compound; space group; case; theory; adsorption energy of whole H2O in r2SCAN [eV]
Ga8Ge; Fmmm; (010) surface; r2SCAN; -0.15